Simulation summary

AlBAs2, 2D sheet, at the lattice parameters of AlBP2; PBEsol+SOC; electron affinity: 3.54 eV
PbP, 2D sheet; DFT-PBE; electron affinity: 4.66 eV